formula & symmetry & case & functional & remark & result \\
\hline
rhombohedral TaInNi2O6 & R3 & N dopant on an O site (site 1 of 2), substitution level 1/24 & HSE06 & - & theoretical largest energy gap near the Fermi level 2.057 eV; theoretical gap between the highest occupied and lowest unoccupied levels 2.057 eV; net μ_spin per cell 1 Bohr magnetons; largest local spin magnetic moment μ_spin 1.729 Bohr magnetons \\
hexagonal Al3MnY3Ge2 & P-62m & (10-10)-oriented surface, 11.9 Å slab & PBEsol & not the ground state & magnetic moment 0.27 μB per atom \\
trigonal Fe2RuCaBa2O9 & P-3m1 & - & r2SCAN & - & magnetic moment 0.78 μB per atom \\
tetragonal BiPd14Zr & P4/mmm & neutral Pd vacancy (site 4 of 5), supercell size: 32 atoms, reference: pure elements & MACE-MPA-0 (machine-learned potential) & - & ΔEf 0.95 eV \\